Computed values

| crystal | space group | method | magnetization M [Bohr magnetons per atom] |
|---|---|---|---|
| KCrH4 | P-1 | r²SCAN | 0.00 |
| NaReBr6 | C2/m | r2SCAN+rVV10 | 0.25 |
| TiW2Cr | F-43m | r²SCAN | 0.00 |
| CrW2Te2Se4 | Pc | r2SCAN+rVV10 | 0.00 |
| La4Ag2GaAl | R-3m | r²SCAN | 0.07 |
| MoCo2Ir | Amm2 | r²SCAN | 0.00 |
| C10H12CoN6O6 | C2/c | r2SCAN+rVV10 | 0.09 |
| Rb2HgNiF6 | Fm-3m | r2SCAN+U | 0.00 |